{"formula": "monoclinic ZrO2", "sg": "P21/c", "case": "La on Zr's site next to Y on Zr's site, in its lowest form at each charge", "xc": "HSE06 hybrid DFT", "remark": "the pair may not be bound; its two charges lie on unlike sites or axes; it may have changed its form; not checked against measurements", "transition level above the valence band top at -2% biaxial strain in the (001) plane (0/-2) [eV]": 1.226}